DFT results

compound	symmetry	method	remark	formation energy referenced to the P3121 phases of CuGe<sub>4</sub> and CuGa<sub>4</sub> [meV/atom]
Ga<sub>3</sub>CuGe	No. 152	optPBE-vdW	doubtful: it includes the strain energy of another functional's geometry	-18.54